Computed values

At the GGA-PBEsol level, FeCo2Al8(001) surface (Immm, orthorhombic) (15.9-Å-thick slab) (remark: not the ground state) shows an electronic density of states near the Fermi level (within about 0.2 eV) of 0.362 states/eV per atom, a spin polarization P close to the Fermi level of 4.74 % and a largest on-site spin moment of 0.622 μB.